{"formula": "bare (111) face of copper", "case": "reaction Co(CO)3(NO) → Co(CO)2(NO)* + CO*, in-plane cell area 0.88 nm², pressure of the gas 10 Pa", "xc": "transition-state theory on rev-vdW-DF2//r²SCAN+rVV10", "remark": "this method missed its lab check on sticking probabilities", "log10 of the backward rate constant (s⁻¹) at 250 °C": 5.7, "log10 of the forward rate per site in s⁻¹ at 250 °C, ignoring the reverse reaction": 3.4}
{"formula": "amorphous SiO₂ with 4.1 OH/nm²", "case": "reaction O-H* + SiMe2Cl2 → O-SiMe2Cl* + HCl (SiMe2Cl2 = dichlorodimethylsilane), in-plane cell area 1.45 nm², pressure of the gas 10 Pa", "xc": "transition-state theory on rev-vdW-DF2//r²SCAN+rVV10", "remark": "this method missed its lab check on sticking probabilities; one patch of a glass that a learned potential made; the reference surface relaxed to a lower form; the slab has a lower form", "log10 of the backward rate constant (s⁻¹) at 250 °C": 2.4, "log10 of the reaction probability per surface collision at 250 °C": -8.8}
{"formula": "hydroxylated m-ZrO₂(1̄11) slab carrying 4.5 bridging OH per nm²", "case": "reaction O-H* + HfCp(OMe)3 → O-Hf(OMe)3* + CpH (HfCp(OMe)3 = (cyclopentadienyl)trimethoxohafnium), in-plane cell area 1.33 nm², pressure of the gas 10 Pa", "xc": "transition-state theory on r²SCAN+rVV10", "remark": "this method missed its lab check on sticking probabilities", "log10 of the backward rate constant (s⁻¹) at 250 °C": 6.4, "log10 of the reaction probability per surface collision at 250 °C": 0.0}
{"formula": "amorphous Al₂O₃ with 7.2 OH/nm²", "case": "reaction [C6H5S]* + MoCl5 → Cl* + [C6H5S]MoCl4 at a full inhibitor layer of benzenethiol (bound by PhSH + OH* → C6H5S* + H2O; 2.7 per nm²), in-plane cell area 1.11 nm², pressure of the gas 10 Pa", "xc": "transition-state theory on rev-vdW-DF2//r²SCAN+rVV10", "remark": "not checked against measurements; a higher saddle may lie on the way; a lower path may exist; from a constrained structure, not a true saddle; in the adsorbed product the ligand only bridges to the surface; one patch of a glass that a learned potential made; the slab has a lower form; the top may be a constrained point on the way into the layer; with estimated vibrations", "log10 of the backward rate constant (s⁻¹) at 400 °C": 7.0}
{"formula": "bare (110) face of molybdenum", "case": "reaction C4H7O* + H2 → butanal + H* at a full inhibitor layer of butanal (bound by butanal → C4H7O* + ½ H2; 5.9 per nm²), in-plane cell area 1.54 nm², pressure of the gas 10 Pa", "xc": "transition-state theory on r²SCAN+rVV10", "remark": "this method missed its lab check on layers' densities and losses; a lower path may exist; the reference surface relaxed to a lower form; the saddle may be that of another motion", "log10 of the backward rate constant (s⁻¹) at 250 °C": -1.3, "log10 of the reaction probability per surface collision at 250 °C": -10.0}
{"formula": "bare (110) face of tungsten", "case": "reaction Mo(CO)6 → Mo(CO)5* + CO* at a full inhibitor layer of trichloro(propyl)silane (bound by Si(nPr)Cl3 → SiC3H7* + 3 Cl*; 1.3 per nm²), less one molecule per cell,, in-plane cell area 1.48 nm², pressure of the gas 10 Pa", "xc": "transition-state theory on rev-vdW-DF2//r²SCAN+rVV10", "remark": "not checked against measurements; from a constrained structure, not a true saddle; with estimated vibrations", "log10 of the backward rate constant (s⁻¹) at 250 °C": 12.6, "log10 of the reaction probability per surface collision at 250 °C": 0.0}
{"formula": "non-crystalline Si₃N₄ with 4.3 surface NH₂ and 4.3 surface NH per square nanometer", "case": "reaction N-H* + BCl3 → N-BCl2* + HCl, in-plane cell area 1.16 nm², pressure of the gas 10 Pa", "xc": "transition-state theory on r²SCAN+rVV10", "remark": "this method missed its lab check on sticking probabilities; its edge-sharing tetrahedra may be unusually reactive; one patch of a glass that a learned potential made; the adsorbed by-product has given its proton to another atom; the slab has a lower form", "log10 of the backward rate constant (s⁻¹) at 250 °C": 10.9}
{"formula": "clean TiN(100)", "case": "reaction MoOCl4 → MoOCl3* + Cl* at a full inhibitor layer of butanal (bound by butanal → C4H7O* + ½ H2; 5.6 per nm²), less one molecule per cell,, in-plane cell area 1.78 nm², pressure of the gas 10 Pa", "xc": "transition-state theory on r²SCAN+rVV10", "remark": "not checked against measurements; from a constrained structure, not a true saddle; other bonds change too; with estimated vibrations", "log10 of the backward rate constant (s⁻¹) at 400 °C": 12.0}